formula, space group, case, method, remark, electron effective mass m* [m_e]
ordered Ga₀.₅Al₀.₅P₀.₈₇₅As₀.₁₂₅, P3m1, -, PBE+D3, -, 0.32
ordered Ta₁.₅Nb₀.₅O₅, Pm, under 10 GPa, PBEsol, -, 0.53
ordered Ga₀.₈Al₀.₂Sb, I4̄, -, LAK, doubtful, 0.06
orthorhombic tin selenide, Pnma, +1.5% strain applied along the [010] axis, LDA, doubtful, 0.13
ZnAl₆SnN₈, Pm, -, r²SCAN+D3(BJ), -, 0.28
Mg₃GeO₄, Cmmm, -, LDA, -, 0.57
alpha-SnCN₂H₅I₃, Amm2, "uniaxially strained by +3% along [010], zero transverse strain", LDA, -, 0.44
ZrSn₂S₃Se₃, P3m1, -, rev-vdW-DF2, doubtful: the gap is so narrow that the bands may be inverted, 0.48
Ga₃AlIn₂N₆, P31m, -, PW91, -, 0.14
PbSrSn₂O₆, I4̄2m, -, r2SCAN, -, 0.39
M'-type lutetium tantalate, -, +2% strain applied along the [010] axis, r2SCAN, doubtful, 2.04
ordered Ge₀.₅Sn₁.₅SiN₄, C2, under biaxial strain of +0.75% in the (001) plane, PBEsol, -, 0.20
Ga₂ScAlO₆, P1, -, PBEsol, -, 0.35
Mg2SnGeO6, R3, -, PBE, -, 0.30
Y₃Sc₂InN₆, Cm, "(010) biaxial strain, ε_∥ = -2.25%, ε_⊥ = 0", LDA, -, 0.33
Sr₂BiTaO₆, Pmm2, -, mBJ, doubtful, 1.73